DFT results

Cu₆SnWSe₈ (#216), magnesium atom occupying a copper lattice site (Mg_Cu)
functional: r2SCAN with HSE06 band edges
remark: further charges may be stable
unpaired-spin count for q = +1: 0.00
unpaired-spin count for q = 0: 1

MgGa₂Se₂S₂ (#166), gallium vacancy defect (Vac_Ga)
functional: r2SCAN+rVV10 with HSE06 band edges
remark: further charges may be stable
unpaired-spin count for q = +2: 1
unpaired-spin count for q = +1: 0.00
unpaired-spin count for q = -1: 0.00
unpaired-spin count for q = -3: 0.00

anorthite (CaAl₂Si₂O₈) (#2), lanthanum atom occupying a calcium lattice site (La_Ca), 2i position, fractional coordinates 0.19, 0.08, 0.08
functional: r2SCAN with HSE06 band edges
remark: further charges may be stable
unpaired-spin count for q = +1: 0.00
unpaired-spin count for q = 0: 1

Mg₃BiN (#221), cobalt atom occupying a magnesium lattice site (Co_Mg)
functional: r2SCAN with HSE06 band edges
unpaired-spin count for q = +1: 4
unpaired-spin count for q = 0: 3
unpaired-spin count for q = -1: 2

Li₄Ca₂MgSi₂N₆ (#12), aluminum atom occupying a silicon lattice site (Al_Si)
functional: r2SCAN with HSE06 band edges
remark: further charges may be stable
unpaired-spin count for q = 0: 1
unpaired-spin count for q = -1: 0.00

Ba2TiS4 (Pnma), Nb on Ti's site
functional: r2SCAN+rVV10 with HSE06 band edges
remark: further charges may be stable
unpaired-spin count for q = +1: 0.00
unpaired-spin count for q = 0: 1

Ba₄Ga₂O₇ (#14), chlorine atom occupying an oxygen lattice site (Cl_O), atomic position 4e: 0.01, 0.66, 0.18
functional: r2SCAN with HSE06 band edges
unpaired-spin count for q = +1: 0.00
unpaired-spin count for q = 0: 1
unpaired-spin count for q = -1: 0.00

AgZnInSe₃ (#8), manganese atom occupying a zinc lattice site (Mn_Zn)
functional: r2SCAN+rVV10 with HSE06 band edges
unpaired-spin count for q = 0: 5

BaY₄Si₅O₁₇ (#11), aluminum atom occupying a silicon lattice site (Al_Si), atomic position 2e: 0.06, 0.25, 0.78
functional: r2SCAN with HSE06 band edges
remark: further charges may be stable
unpaired-spin count for q = 0: 1
unpaired-spin count for q = -1: 0.00

BaMo₄O₈(PO₄)₂ (#121), molybdenum vacancy defect (Vac_Mo)
functional: r2SCAN with HSE06 band edges
unpaired-spin count for q = -3: 1
unpaired-spin count for q = -4: 0.00

AgCu₂PSe₄ (#121), bromine atom occupying a selenium lattice site (Br_Se)
functional: r2SCAN with HSE06 band edges
remark: further charges may be stable
unpaired-spin count for q = 0: 1
unpaired-spin count for q = -1: 0.00

Na₄HgP₂ (#166), hydrogen at an interstitial site (Hᵢ)
functional: r2SCAN+rVV10 with HSE06 band edges
unpaired-spin count for q = +1: 0.00
unpaired-spin count for q = 0: 1
unpaired-spin count for q = -1: 0.00

Cd₂(SO₄)(OH)₂ (#15), cadmium vacancy defect (Vac_Cd)
functional: r2SCAN with HSE06 band edges
unpaired-spin count for q = +1: 1
unpaired-spin count for q = 0: 0.00
unpaired-spin count for q = -1: 1
unpaired-spin count for q = -2: 0.00

ilmenite ZnSnO₃, aluminum atom occupying a tin lattice site (Al_Sn)
functional: r2SCAN with HSE06 band edges
remark: further charges may be stable
unpaired-spin count for q = 0: 1
unpaired-spin count for q = -1: 0.00

ordered Mg₀.₅Hg₀.₂₅Cd₀.₂₅Se (#121), lithium atom occupying a cadmium lattice site (Li_Cd)
functional: r2SCAN+rVV10 with HSE06 band edges
unpaired-spin count for q = +1: 0.00
unpaired-spin count for q = 0: 1
unpaired-spin count for q = -1: 0.00

celestine (SrSO₄) (#62), copper at an interstitial site (Cuᵢ)
functional: r2SCAN with HSE06 band edges
remark: further charges may be stable
unpaired-spin count for q = +2: 1
unpaired-spin count for q = +1: 0.00
unpaired-spin count for q = -1: 0.00

Cu₂GeSe₃ (#9), vanadium atom occupying a copper lattice site, site at 0.01 0.25 0.5, multiplicity 4, Wyckoff letter a
functional: r2SCAN with HSE06 band edges
remark: further charges may be stable
unpaired-spin count for q = +1: 3

Ca2CuZn2P3 (P63/mmc), Cr on Zn's site
functional: r2SCAN with HSE06 band edges
remark: further charges may be stable
unpaired-spin count for q = 0: 4
unpaired-spin count for q = -1: 5

Ba₂P₂S₆ (#14), chlorine atom occupying a sulfur lattice site (Cl_S), atomic position 4e: 0.14, 0.21, 0.96
functional: r2SCAN+rVV10 with HSE06 band edges
unpaired-spin count for q = +1: 0.00
unpaired-spin count for q = 0: 1
unpaired-spin count for q = -1: 0.00

ordered CuAlSe₀.₅S₁.₅ (#5), antisite copper on the aluminum sublattice (Cu_Al)
functional: r2SCAN with HSE06 band edges
unpaired-spin count for q = 0: 0.00
unpaired-spin count for q = -1: 1
unpaired-spin count for q = -2: 0.00

cotunnite HfO₂, vanadium atom occupying a hafnium lattice site
functional: r2SCAN with HSE06 band edges
unpaired-spin count for q = +1: 0.00
unpaired-spin count for q = 0: 1
unpaired-spin count for q = -1: 2
unpaired-spin count for q = -2: 3

Ba2Mg3F10 (C2/m), S on F's site, site 4i at 0.37 0 0.26
functional: r2SCAN with HSE06 band edges
remark: further charges may be stable
unpaired-spin count for q = +3: 0.00
unpaired-spin count for q = +2: 1
unpaired-spin count for q = +1: 0.00
unpaired-spin count for q = 0: 1
unpaired-spin count for q = -1: 0.00

C₁₂H₁₆CaK₂N₁₂O₁₆ (#12), oxygen vacancy defect (Vac_O), Wyckoff site 4h, x = 0, y = 0.39, z = 0.5
functional: r2SCAN+rVV10 with HSE06 band edges
remark: further charges may be stable
unpaired-spin count for q = +2: 0.00
unpaired-spin count for q = +1: 1
unpaired-spin count for q = 0: 0.00
unpaired-spin count for q = -1: 1

TlCuThSe₃ (#63), magnesium atom occupying a copper lattice site (Mg_Cu)
functional: r2SCAN+rVV10 with HSE06 band edges
remark: further charges may be stable
unpaired-spin count for q = +1: 0.00
unpaired-spin count for q = 0: 1